Simulation summary

Task: estimate the r²SCAN+rVV10 result for a free-standing (100) film of 5 cation layers cut from body-centred tetragonal (P42/mnm) GaN (indices in the a, b, c = 5.5, 5.5, 3.2 Å setting, adsorbate-free) (remark: not checked against measurements).
Answer: mean bond length of N bound to 3 cations (at the surface) 1.85 Å, mean Bader charge of N bound to 3 cations (at the surface) -1.56 e, mean bond length of N bound to 4 cations (at the surface) 1.95 Å and mean Bader charge of N bound to 4 cations (at the surface) -1.61 e

Task: estimate the r²SCAN+rVV10 result for a free-standing (110) film of 12 cation layers cut from zinc blende (F-43m) AlN (indices in the a, b, c = 4.4, 4.4, 4.4 Å setting, adsorbate-free) (remark: not checked against measurements).
Answer: mean bond length of N bound to 3 cations (at the surface) 1.81 Å and mean Bader charge of N bound to 3 cations (at the surface) -2.34 e